First-principles data

Within r²SCAN, AlCr₄Mo in F-43m is found to have a formation energy per atom of 0.12 eV atom⁻¹.